Crystal  Symmetry  Functional  G_VRH [GPa]  VRH-averaged elastic modulus E [GPa]  Elastic tensor component C11 [GPa]  Elastic tensor component C12 [GPa]  Elastic tensor component C13 [GPa]  Elastic tensor component C33 [GPa]
intermetallic LaNi3Sn2  P6/mmm  PET-OMat-S (machine-learned potential)  45.04  117.7  146.3  68.63  72.14  207.1